According to r2SCAN, the (101̄0) surface plane of Y₂ZrN₃ [P3̄m1] (d_slab = 5.8 Å) has a surface formation energy of 2.3 J/m2.

At the HSE06 level, the (101̄0) surface plane of Pd₅Zn [P6̄2m] (d_slab = 4.1 Å) (remark: doubtful: it includes the strain energy of another functional's geometry) shows a surface formation energy of 1.5 J/m2.

At the r2SCAN level, the (110) surface of Li2CaI4 [C2/m] (17.3 Å film) shows a surface formation energy of 0.2 J/m2.

At the PBEsol level, the (010) surface plane of La₃Rh₂In₃ [C2/m] (d_slab = 11.9 Å) shows a surface formation energy of 1.2 J/m2.

At the r²SCAN+SOC level, the (110) surface plane of Ta₈Zn [I4/mmm] (d_slab = 13.6 Å) (remark: doubtful: it includes the strain energy of another functional's geometry) shows a surface formation energy of 2.8 J/m2.

At the vdW-DF level, the (110) surface of Mn2FeAl3 [P4/mmm] (8.0 Å film) (remark: doubtful: it includes the strain energy of another functional's geometry) shows a surface formation energy of 1.8 J/m2.

At the HSEsol level, the (110) surface plane of Sc₄RhGa₃ [P4/mmm] (d_slab = 9.3 Å) (remark: doubtful: it includes the strain energy of another functional's geometry) shows a surface formation energy of 1.5 J/m2.

At the HSE06 level, the (110) surface plane of FeCo₅ [P4/mmm] (d_slab = 6.9 Å) (remark: doubtful: it includes the strain energy of another functional's geometry) shows a surface formation energy of 1.8 J/m2.